Computed values

1. reaction AlH(CH3)2* → Al(CH3)2* + H* on Al-terminated Al3Ti(110) precovered with 8.6 CH3 per nm², in-plane cell area 1.4 nm²: rev-vdW-DF2 (remark: this method puts whole depositions too far uphill; an adsorbed state may be short-lived; the layer rearranges into a lower form than its reference; the surface itself rearranges; the layer has a lower arrangement that the search missed; the layer is metastable) energy of reaction with all species adsorbed separately 1.56 eV
2. amorphous InGaZnO4 of low density (4.75 g/cm³), O atom (neighbours Zn at 1.98 Å (which has 4 O), Zn at 2.06 Å (5 O), In at 2.10 Å (5 O), In at 2.16 Å (5 O)), defect-free, quenched sample 6, 1 eV broadening, energy scale calibrated to ZnO's measured peak: LAK with a full core hole on r2SCAN geometries (remark: such values missed their lab check; a learned potential made the glass) E_onset (O K-edge, σ = 0.25 Mb) 531.47 eV, spectral centroid Ec of the oxygen K-edge absorption in the range 528 to 548 eV 538.76 eV, O K-edge XAS peak position (1st of 3 peaks) 533.4 eV, energy of the 2nd of 3 peaks in the O K-edge XANES 537.1 eV, energy of the 3rd of 3 peaks in the O K-edge XAS spectrum 542.3 eV
3. gaseous Fe(CO)3(PF3), name: tricarbonyl(trifluorophosphine)iron: ωB97M-V//ωB97X-D3(BJ) (remark: not checked against measurements; far from the other functionals; a ground state's spin is unsure) vertical IE 8.05 eV
4. 4H-carborundum (space group P63mc), (Mg_{Si} + Mg_{Si}) complex, 4H polytype, charge +1, spin 5/2, on the hexagonal site of Si and the quasi-cubic site of Si, about Cs symmetry, nucleus: Mg with 4 C at 2.08 to 2.13 Å, part of the defect, 2.08 Å from the atom with the most spin, mean of 2 alike: DD-PBE0 on HSE06 geometries e²qQ/h for ²⁵Mg -5.95 MHz, Voronoi spin population of the atom 0.131 electrons
5. CHC(O)CCHO adsorbed on Ir(100): rev-vdW-DF2 q_ads (Bader) -0.89 e, Δφ on adsorption at 1.19 nm² per adsorbate 0.16 eV, highest adsorbate normal-mode frequency (harmonic approximation) 3044 cm^-1
6. dried amorphous SiO2, with strained, exposed Si and 1.4 free OH per nm², intact adsorbed HfCp2Cl2, coverage 0.69 per nm²: r2SCAN on r2SCAN+rVV10 geometries (remark: one small patch, and a learned potential made the glass; the surface is metastable, as it has a lower form) E_vac(with adsorbate) − E_vac(without adsorbate) -1.53 eV
7. adsorbate-free Pt(111) surface, ordered monolayer of the thiol C12H23F3S (R-SH → RS* + ½ H2, R = 12,12,12-trifluorododecyl), 2-molecule cell, 4.28 molecules/nm²: BEEF-vdW on rev-vdW-DF2 geometries (remark: not checked against measurements) average reaction energy per adsorbate (uncoated surface and gas as reference, negative = favourable) -1.91 eV, substrate work function before coating 5.92 eV
8. amorphous SiCN:H with a hydrogen content of 21 at.% (simulation cell Si46N32C26H28), reaction Si-N + H2 → Si-H + H-N of one molecule with one Si-N bond, at a typical 1.79 Å bond making Si–N–Si angles of 115° and 124°, target Si bonded to 4 N, leaving N to 3 Si: transition-state theory on r2SCAN+rVV10 (remark: not checked against measurements; the glass is a bond-switching model; this glass's gap and easiest reactions may be those of defects; may be several orders of magnitude too high; no tunnelling or back reaction) log10 of the rate constant in s⁻¹ from the pre-reaction complex at 25 °C -20.0, log10 of the number of reactions per bond per second at 25 °C when equilibrated with the gas at 1 bar -35.4
9. reaction Rh(MeCp)(chd)* + O* → Rh(chd)* + cyclo[C(CH3)(O)CHCHCHCH]* on Rh(111) precovered with 7.6 O per nm², 1.57 nm² cell, chd: 1,3-cyclohexadiene: r2SCAN+rVV10//rev-vdW-DF2 (remark: the same calculation in rev-vdW-DF2 missed its lab check on clean surfaces' barriers; includes a transfer of charge that depends on the cell, and is probably overstated; the layer has a lower arrangement that the search missed; the barrier may be too high, as the path starts above the reactants' lowest state; the layer rearranges into a higher form than its reference, and a lower one may exist; the search may have missed a lower arrangement of the layer; the path may rise further; only an estimate, as no saddle converged; the slab's lower magnetic state isn't used) transition-state energy relative to the separately adsorbed reactants 1.58 eV
10. GaAlAs2 (P-4m2) with Si on 12.5% of the Ga sites (1.4×10²¹ cm⁻³), ordered alloy, periodic array of neutral dopants, at the undoped r2SCAN lattice, no spin-orbit coupling: LAK on r2SCAN geometries (remark: not checked against measurements; the sampled k-points may miss some valleys) EF − E_CBM 0.475 eV
11. N replacing O near the interface of an amorphous HfO2 layer on amorphous InGa3Zn2O8, 2.3 Å from interface 1 in a-InGa3Zn2O8, coordinated by 2 Ga and 1 In: HISS (remark: one site in one model; the glass itself may hold the carrier; includes a wider rearrangement of the stack; not converged with the cell's size; its depth differs with its charge; the same calculation in HSE06 missed its lab check) thermodynamic transition level ε(+4/+1) relative to the valence band maximum of amorphous InGa3Zn2O8 2.85 eV
12. reaction Al(N(CH3)2)2(acac)* → Al(N(CH3)2)(acac)* + N(CH3)2* on Al/Cu-terminated θ-CuAl2(101), acac: acetylacetonate: RPBE//rev-vdW-DF2 forward activation barrier from the adsorbed reactant 0.03 eV, apparent activation energy relative to the gas-phase reactant -0.19 eV
13. bare Al(111) slab, Cl atom (bonded to W) of intact adsorbed WCl5, surface concentration Γ = 0.91 nm⁻²: r2SCAN ΔSCF on r2SCAN+rVV10 geometries (remark: not checked against measurements; may be in another magnetic state) Cl 2p3/2 BE shift, initial-state part (adsorbate-free surface WF added, reference: Cl bonded to H in gas-phase HCl) -2.14 eV
14. first intermediate in the aqueous cleavage of the Si-Si bond of Si(OH)-Si at a corner of a ten-atom cage cut from silicon and capped with H, as on a (111) face (a cluster model of silicon) by water (helped by H3PO4), 3 further explicit waters, etchant at 1 mol/L, associative path; at this point: adduct: ωB97M-V/SMD//B3LYP-D4 Wiberg bond order between the central Si and the leaving Si 0.42, q_IAO(central Si) 0.91 e, IAO partial charge of the leaving silicon atom -0.18 e
15. clean a-Al2O3 surface, etch step *AlF + HF(g) → *AlF-F + H (on 1 O) (HF splitting its H-F bond; once the site has reacted with 1 HF), at a site with one Al that starts bonded to F at 1.66, O at 1.71, O at 1.79 and O at 1.83 Å, 1.11 nm² cell: HSE06-D3(BJ)//r2SCAN+rVV10 (remark: one patch of a glass that a learned potential made) calculated pre-reaction bandgap of the thin slab with surface states 5.47 eV, highest occupied orbital energy of the initial slab on the absolute vacuum scale -8.33 eV, vacuum-referenced lowest unoccupied eigenvalue of the slab prior to the step -2.86 eV, calculated gap between the highest occupied and lowest unoccupied levels of the thin slab at the TS, including surface states 5.50 eV, calculated electronic band gap of the product-adsorbed thin slab, with surface states included 5.48 eV
16. N2H4* → 2 NH2* on Ru(10-15) with 1.8 EtCp/nm² preadsorbed, in-plane cell area 1.69 nm²: optB88-vdW//rev-vdW-DF2 (remark: the same calculation in rev-vdW-DF2 missed its lab check on clean surfaces' barriers; any barrier to entering the layer is left out) apparent activation energy relative to the gas-phase reactant -1.27 eV